With vdW-DF2, we obtain for tetragonal SnIn3Ag12 in P4/mmm, no. 123 an average DOS within approximately ±0.4 eV of the Fermi level of 0.298 states/eV per atom.